r²SCAN gives BaNi2Ga3 (space group Cmcm) a real relative permittivity (n² − k²) at 633 nm of 1.9 and an imaginary relative permittivity (2nk) at 633 nm of 16.